Computed values

Formula, Symmetry, Functional, CBM effective mass [m_0]
CaMnOSe, "Pnma, orthorhombic", DFT-r2SCAN, 0.58